First-principles data

Calculations on Ta3Ti2WRu6 (space group Imm2) with HSE06 yield a volume of 15.0 Å³/atom.

With PBEsol, we obtain for Ca2BiSb (space group R3m) a density of states within about 0.2 eV of the Fermi level of 0.199 states/eV per atom, a mean Fermi velocity of 2.901 10⁵ m/s, a shear modulus (Hill average) of 14.69 GPa, a Young's modulus (Hill average) of 38.69 GPa, an elastic constant C11 of 56.67 GPa and an elastic constant C12 of 33.33 GPa.

With MACE-MPA-0+D3(BJ) (machine-learned potential), we obtain for Pb incorporated on the Ga sublattice (site 3 of 7) in Ga7P2As4Sb (space group R3m) (1 in 21) a substitution energy of 1.33 eV.

Calculations on the (001) surface of VSn (space group I4/mmm) (22.3 Å film) with PBEsol yield a density of states within about 0.2 eV of the Fermi level of 0.659 states/eV per atom.

With optPBE-vdW, we obtain for the (001) surface of VSiO3 (space group C2/c) (9.9 Å film) (remark: not the ground state) a work function of 4.29 eV.

With HSE06, we obtain for the (11-20) surface of ZrNb2MoN4 (space group P3m1) (7.5 Å film) a work function of 3.87 eV.

Calculations on the (001) surface of Y2PtSi (space group P21/m) (7.3 Å film) with r2SCAN (remark: doubtful) yield a density of states within about 0.2 eV of the Fermi level of 0.280 states/eV per atom.

With PBEsol, we obtain for the (001) surface of YPo (space group Fm-3m) (6.2 Å film) a surface energy of 0.18 J/m2.